Simulation summary

H interstitial at SiO2/4H-SiC interfaces on the two polar faces, 1.5 Å into the amorphous SiO2 from interface 2, the C face, (000-1), of 4H-SiC against SiO2, bonded to 2 O at charge +1, bonded to 1 O at charge -1
functional: HISS
remark: one site in one model; shallow levels aren't counted; includes a wider rearrangement of the stack; the H stays a proton, with its electrons on the stack's own atoms; its depth differs with its charge
stable charge with the Fermi level at the VBM of 4H-SiC: 1 e
stable charge with the Fermi level at the CBM of 4H-SiC: -1 e